Computed values

Task: estimate the GLLB-SC result for YTlSSe in P-6m2.
Answer: hole effective mass (harmonic mean over directions) 0.360 m_e

Task: estimate the PBEsol result for K2Cd2OSe2 in C2/m.
Answer: hole effective mass (harmonic mean over directions) 0.514 m_e, VRH shear modulus G 13.33 GPa, Young's modulus (Voigt–Reuss–Hill average) 34.27 GPa, highest Γ-point phonon frequency of the simulation cell 565.8 cm⁻¹, polycrystalline Poisson's ratio ν (Hill average) 0.285 and polycrystalline longitudinal sound velocity 3.118 km/s